Calculated properties

Within r2SCAN meta-GGA, Ba3FeSn2O9 [P-3m1] (-0.8% uniaxial strain along [11-20]) is found to have a net magnetization of 0.27 μB/atom. Ir$_2$Co$_8$CuNi [#5] was studied in DFT (PBEsol), where its net magnetization equals 1.20 μB/atom. La$_3$FeAl$_2$O$_9$ [#65] (uniaxial [010] strain of -1.6%) was studied in DFT (PBEsol), where its net magnetization equals 0.08 μB/atom. BaFePtP2 [F222] (-1.5% uniaxial strain along [110]) was studied in DFT (PBEsol), where its net magnetization equals 0.00 μB/atom. Within r2SCAN meta-GGA, MgY$_2$Ni$_9$ [#160] is found to have a net magnetization of 0.23 μB/atom. FeRhPt [#107] ([001]–[100] shear strain: +3.6%) was studied in MS-B86bl (remark: not the ground state), where its net magnetization equals 1.15 μB/atom. Within r2SCAN meta-GGA, Hf$_2$Fe$_7$ [#12] is found to have a net magnetization of 1.73 μB/atom. Li$_2$MnSiSe$_4$ [#121] was studied in HSE06 hybrid DFT, where its net magnetization equals 0.62 μB/atom.